DFT results

monoclinic SbNiS3 in C2/m, 3 GPa; rVV10; atomic volume: 19.3 A^3/atom
orthorhombic tin(IV) oxide (SnO2) in Pbcn, at the lattice parameters of TiO2; DFT (PBEsol); directionally averaged hole effective mass (harmonic mean): 1.953 m_0
orthorhombic Mg3PAs in Cmme, uniaxially strained by -1.2% along [001]; hybrid DFT (HSE06); theoretical lowest direct bandgap: 1.316 eV
monoclinic Fe5ZnO8 in Cm; DFT (r2SCAN); largest atomic spin magnetic moment: 4.020 μ_B
RbOH in Cmcm, +4.5% shear strain between [010] and [001]; DFT-LDA; theoretical lowest direct bandgap: 3.470 eV
cubic Tl2SeBr6 in Fm-3m; DFT (PBEsol); ΔHf: -0.62 eV atom⁻¹
trigonal Al3NP2 in P3m1, biaxially strained by +1.5% in the (0001) plane; SevenNet-l3i5+D3(BJ) (machine-learned potential); frequency of the lowest Γ-point optical mode (negative values denote imaginary frequencies): 83.29 cm^-1
AuTlTe2 in I-4m2, -0.75% biaxial strain in the (001) plane; DFT (PBEsol); a: 3.724 Å; length of lattice vector c: 16.36 Å; theoretical density: 9.608 g cm⁻³; ⟨dNN⟩: 2.862 Å; distance from gold to the closest atom in its first coordination shell: 2.679 Å; distance from Au to its farthest first-shell neighbor: 2.679 Å
chalcopyrite silver aluminium diselenide; PET-OMAD-S+D3(BJ) (machine-learned potential) (remark: without LO-TO splitting); highest-frequency Γ mode without LO–TO splitting: 363 cm^-1
hexagonal WSSe in P-6m2; r2SCAN+rVV10 (remark: doubtful: it includes the strain energy of another functional's geometry); ΔHf: -0.77 eV atom⁻¹
rhombohedral ordered In0.4Ga0.6Sb in R3m; MACE-MPA-0 (machine-learned potential); atomic volume: 32.3 A^3/atom
monoclinic ZrGeSi2O8 in P2/m, biaxially strained by +1% in the (100) plane; PBE0@PBE; theoretical bandgap: 4.21 eV